formula, space group, functional, formation energy [eV per atom]
Ba5Ga6O14, Cmc21, HSE06, -2.4